DFT results

Task: estimate the r2SCAN (VASP, relaxed) result for In_Si at the a-Ti₀.₃₃Si₀.₆₇/Si contact (plane 2, site 3, 4 Si neighbours, sample 4).
Answer: energy change on segregation from the bulk -0.598 eV, electron injection barrier shift 0.385 eV and added volume ΔV from the dopant 8.63 Å^3